Relaxed structures from a DFT study of TaAl3 (I4/mmm); D022 structure, in tension along [101]

They can include metastable forms, forms that only their symmetry keeps from distorting, and reference structures, such as a clean host or a free molecule. Many lattices were held, and may come from another functional.

The crystal (TaAl3), relaxed in r2SCAN with its tensile strain held at 1% and its other strains free:
{"group": "C2/m", "cell": {"a": 9.351, "b": 3.825, "c": 3.836, "beta": 113.71}, "sites": [["Al", "2d", 0, 0.5, 0.5], ["Al", "4i", 0.25, 0.5, 0.2496], ["Ta", "2a", 0, 0, 0]]}

The crystal (TaAl3), relaxed in r2SCAN with its tensile strain held at 2.5% and its other strains free:
{"group": "C2/m", "cell": {"a": 9.394, "b": 3.813, "c": 3.844, "beta": 112.85}, "sites": [["Al", "2d", 0, 0.5, 0.5], ["Al", "4i", 0.2499, 0.5, 0.2488], ["Ta", "2a", 0, 0, 0]]}

The crystal (TaAl3), relaxed in r2SCAN with its tensile strain held at 5% and its other strains free:
{"group": "C2/m", "cell": {"a": 9.46, "b": 3.792, "c": 3.861, "beta": 111.42}, "sites": [["Al", "2d", 0, 0.5, 0.5], ["Al", "4i", 0.2497, 0.5, 0.2472], ["Ta", "2a", 0, 0, 0]]}

The crystal (TaAl3), relaxed in r2SCAN with its tensile strain held at 7.5% and its other strains free:
{"group": "C2/m", "cell": {"a": 9.517, "b": 3.768, "c": 3.887, "beta": 110.0}, "sites": [["Al", "2d", 0, 0.5, 0.5], ["Al", "4i", 0.2494, 0.5, 0.2453], ["Ta", "2a", 0, 0, 0]]}

The crystal (TaAl3), relaxed in r2SCAN with its tensile strain held at 10% and its other strains free:
{"group": "C2/m", "cell": {"a": 9.563, "b": 3.741, "c": 3.92, "beta": 108.59}, "sites": [["Al", "2d", 0, 0.5, 0.5], ["Al", "4i", 0.2487, 0.5, 0.243], ["Ta", "2a", 0, 0, 0]]}

The crystal (TaAl3), relaxed in r2SCAN with its tensile strain held at 12.5% and its other strains free:
{"group": "C2/m", "cell": {"a": 9.598, "b": 3.708, "c": 3.96, "beta": 107.17}, "sites": [["Al", "2d", 0, 0.5, 0.5], ["Al", "4i", 0.2478, 0.5, 0.2405], ["Ta", "2a", 0, 0, 0]]}

The crystal (TaAl3), relaxed in r2SCAN with its tensile strain held at 17.5% and its other strains free:
{"group": "C2/m", "cell": {"a": 9.634, "b": 3.601, "c": 4.091, "beta": 104.63}, "sites": [["Al", "2d", 0, 0.5, 0.5], ["Al", "4i", 0.2459, 0.5, 0.2359], ["Ta", "2a", 0, 0, 0]]}

The crystal (TaAl3), relaxed in r2SCAN with its tensile strain held at 20% and its other strains free:
{"group": "C2/m", "cell": {"a": 9.65, "b": 3.51, "c": 4.186, "beta": 103.65}, "sites": [["Al", "2d", 0, 0.5, 0.5], ["Al", "4i", 0.2455, 0.5, 0.2354], ["Ta", "2a", 0, 0, 0]]}

The crystal (TaAl3), relaxed in r2SCAN with its tensile strain held at 15% and its other strains free:
{"group": "C2/m", "cell": {"a": 9.615, "b": 3.659, "c": 4.021, "beta": 105.85}, "sites": [["Al", "2d", 0, 0.5, 0.5], ["Al", "4i", 0.2469, 0.5, 0.2382], ["Ta", "2a", 0, 0, 0]]}

The crystal (TaAl3), relaxed in PBEsol with its tensile strain held at 1% and its other strains free:
{"group": "C2/m", "cell": {"a": 9.356, "b": 3.822, "c": 3.834, "beta": 113.67}, "sites": [["Al", "2b", 0, 0.5, 0], ["Al", "4i", 0.25, 0.5, 0.7496], ["Ta", "2c", 0, 0, 0.5]]}

The crystal (TaAl3), relaxed in PBEsol with its tensile strain held at 2.5% and its other strains free:
{"group": "C2/m", "cell": {"a": 9.398, "b": 3.81, "c": 3.841, "beta": 112.8}, "sites": [["Al", "2b", 0, 0.5, 0], ["Al", "4i", 0.2499, 0.5, 0.7488], ["Ta", "2c", 0, 0, 0.5]]}

The crystal (TaAl3), relaxed in PBEsol with its tensile strain held at 5% and its other strains free:
{"group": "C2/m", "cell": {"a": 9.462, "b": 3.789, "c": 3.86, "beta": 111.37}, "sites": [["Al", "2b", 0, 0.5, 0], ["Al", "4i", 0.2496, 0.5, 0.747], ["Ta", "2c", 0, 0, 0.5]]}

The crystal (TaAl3), relaxed in PBEsol with its tensile strain held at 7.5% and its other strains free:
{"group": "C2/m", "cell": {"a": 9.515, "b": 3.763, "c": 3.886, "beta": 109.93}, "sites": [["Al", "2b", 0, 0.5, 0], ["Al", "4i", 0.2492, 0.5, 0.745], ["Ta", "2c", 0, 0, 0.5]]}

The crystal (TaAl3), relaxed in PBEsol with its tensile strain held at 10% and its other strains free:
{"group": "C2/m", "cell": {"a": 9.554, "b": 3.732, "c": 3.922, "beta": 108.5}, "sites": [["Al", "2b", 0, 0.5, 0], ["Al", "4i", 0.2484, 0.5, 0.7427], ["Ta", "2c", 0, 0, 0.5]]}

The crystal (TaAl3), relaxed in PBEsol with its tensile strain held at 12.5% and its other strains free:
{"group": "C2/m", "cell": {"a": 9.582, "b": 3.696, "c": 3.967, "beta": 107.09}, "sites": [["Al", "2b", 0, 0.5, 0], ["Al", "4i", 0.2473, 0.5, 0.7399], ["Ta", "2c", 0, 0, 0.5]]}

The crystal (TaAl3), relaxed in PBEsol with its tensile strain held at 17.5% and its other strains free:
{"group": "C2/m", "cell": {"a": 9.607, "b": 3.573, "c": 4.118, "beta": 104.66}, "sites": [["Al", "2b", 0, 0.5, 0], ["Al", "4i", 0.2451, 0.5, 0.7348], ["Ta", "2c", 0, 0, 0.5]]}

The crystal (TaAl3), relaxed in PBEsol with its tensile strain held at 15% and its other strains free:
{"group": "C2/m", "cell": {"a": 9.595, "b": 3.641, "c": 4.036, "beta": 105.81}, "sites": [["Al", "2b", 0, 0.5, 0], ["Al", "4i", 0.2464, 0.5, 0.7374], ["Ta", "2c", 0, 0, 0.5]]}

The crystal (TaAl3), relaxed in RPBE with its tensile strain held at 1% and its other strains free:
{"group": "C2/m", "cell": {"a": 9.474, "b": 3.874, "c": 3.885, "beta": 113.68}, "sites": [["Al", "2d", 0, 0.5, 0.5], ["Al", "4i", 0.25, 0.5, 0.2496], ["Ta", "2a", 0, 0, 0]]}

The crystal (TaAl3), relaxed in RPBE with its tensile strain held at 2.5% and its other strains free:
{"group": "C2/m", "cell": {"a": 9.516, "b": 3.861, "c": 3.892, "beta": 112.81}, "sites": [["Al", "2d", 0, 0.5, 0.5], ["Al", "4i", 0.2499, 0.5, 0.2487], ["Ta", "2a", 0, 0, 0]]}

The crystal (TaAl3), relaxed in RPBE with its tensile strain held at 5% and its other strains free:
{"group": "C2/m", "cell": {"a": 9.578, "b": 3.84, "c": 3.911, "beta": 111.36}, "sites": [["Al", "2d", 0, 0.5, 0.5], ["Al", "4i", 0.2497, 0.5, 0.247], ["Ta", "2a", 0, 0, 0]]}

The crystal (TaAl3), relaxed in RPBE with its tensile strain held at 7.5% and its other strains free:
{"group": "C2/m", "cell": {"a": 9.631, "b": 3.815, "c": 3.938, "beta": 109.93}, "sites": [["Al", "2d", 0, 0.5, 0.5], ["Al", "4i", 0.2493, 0.5, 0.2448], ["Ta", "2a", 0, 0, 0]]}

The crystal (TaAl3), relaxed in RPBE with its tensile strain held at 10% and its other strains free:
{"group": "C2/m", "cell": {"a": 9.671, "b": 3.786, "c": 3.975, "beta": 108.5}, "sites": [["Al", "2d", 0, 0.5, 0.5], ["Al", "4i", 0.2486, 0.5, 0.2424], ["Ta", "2a", 0, 0, 0]]}

The crystal (TaAl3), relaxed in RPBE with its tensile strain held at 12.5% and its other strains free:
{"group": "C2/m", "cell": {"a": 9.696, "b": 3.749, "c": 4.02, "beta": 107.07}, "sites": [["Al", "2d", 0, 0.5, 0.5], ["Al", "4i", 0.2476, 0.5, 0.2397], ["Ta", "2a", 0, 0, 0]]}

The crystal (TaAl3), relaxed in RPBE with its tensile strain held at 17.5% and its other strains free:
{"group": "C2/m", "cell": {"a": 9.72, "b": 3.63, "c": 4.167, "beta": 104.58}, "sites": [["Al", "2d", 0, 0.5, 0.5], ["Al", "4i", 0.2454, 0.5, 0.2344], ["Ta", "2a", 0, 0, 0]]}

The crystal (TaAl3), relaxed in RPBE with its tensile strain held at 15% and its other strains free:
{"group": "C2/m", "cell": {"a": 9.706, "b": 3.695, "c": 4.089, "beta": 105.76}, "sites": [["Al", "2d", 0, 0.5, 0.5], ["Al", "4i", 0.2465, 0.5, 0.237], ["Ta", "2a", 0, 0, 0]]}
